Calculated properties

| Crystal | Space group | System | Method | Remark | Result |
|---|---|---|---|---|---|
| ScAlN2 | P4/mmm, tetragonal | neutral Sc monovacancy (VSc), 32-atom supercell | r2SCAN meta-GGA | doubtful: the moment doesn't fit the electron count, so bands are partly filled on this k-mesh | net spin magnetic moment per cell 0.758 μ_B; maximum spin magnetic moment on a single atom 0.271 μ_B |
| SnSiGe2 | R3m, rhombohedral | (11-20) surface, 4.1-Å-thick slab passivated with hydrogen | r2SCAN meta-GGA | - | VBM depth below vacuum 5.1 eV |
| Sc3AlN4 | R-3m, rhombohedral | Pb atom occupying a Sc lattice site (PbSc) (site 1 of 2), 1 of 12 replaced | r2SCAN meta-GGA | - | calculated widest DOS gap near the Fermi level EF 0.888 eV; calculated energy gap between occupied and unoccupied states 0.000 eV |
| 4H-barium manganese trioxide | P63/mmc, hexagonal | neutral Mn monovacancy (VMn), relative to the pure elements, supercell of 40 atoms | DFT (PBEsol) | not the ground state; doubtful | energy of formation 5.6 eV |